DFT results

* MnP2GeSe6 (space group C2): rev-vdW-DF2 magnetic moment 0.50 μ_B/atom